Task: estimate the DFT-r2SCAN result for Hf3Si4C7 (space group R3m, #160) (on the lattice of Ti3Si4C7).
Answer: avg. NN distance r_NN 1.901 Å and mean distance d_avg of the 4 nearest atoms from the Hf site 2.057 Å

Task: estimate the DFT-r2SCAN result for NbCrPt6 intermetallic (space group P-6m2, #187) (remark: doubtful: two programs disagree under PBEsol).
Answer: avg. NN distance r_NN 2.780 Å and lattice constant a 5.567 Å

Q: What does DFT-PBEsol give for Fe5Ir4 (space group I4/mmm) (+1.2% shear strain between [110] and [001]) (remark: not the ground state)?
A: The avg. NN distance r_NN is 2.541 Å, the minimum first-shell distance around Fe is 2.516 Å and the d_max from Fe to its first coordination shell is 2.638 Å.

Task: estimate the DFT-HSE06 result for Cs4Ag2PAs (space group Amm2) (+1.6% biaxial strain in the (100) plane, other dimensions held).
Answer: avg. NN distance r_NN 3.138 Å, minimum first-shell distance around Cs 3.790 Å and d_max from Cs to its first coordination shell 4.530 Å